First-principles data

r2SCAN gives a Nb-for-Ti substitution (NbTi) in Mg2TiIr5B2 in No. 127 (sublattice concentration 1/4) a density of states within about 0.4 eV of the Fermi energy of 0.189 states/eV per atom.
r²SCAN+SOC gives a neutral Zr-site vacancy (VZr) (site 3 of 3) in Zr5C4N in No. 71 (30-atom supercell) a density of states within about 0.4 eV of the Fermi energy of 0.209 states/eV per atom.
optB88-vdW gives a neutral Si interstitial in PdSi2P3 in Imm2 (30-atom cell) (remark: doubtful: the average over energy may be far from the value at the Fermi level itself, and can even change the other way) a density of states within about 0.4 eV of the Fermi energy of 0.162 states/eV per atom.
mBEEF predicts that a neutral He interstitial (He_i) in Ta3Nb2Au in No. 123 (24-atom supercell) has a density of states within about 0.4 eV of the Fermi energy of 0.827 states/eV per atom.